DFT results

AgPN2 (space group I-42d), temperature: 300 by PET-OMAD, anharmonic (SCPH), on a structure that the potential relaxed and DFT didn't → degree of anharmonicity σ at 300 K from SCPH with a machine-learning interatomic potential, neglecting zero-point vibrations 0.16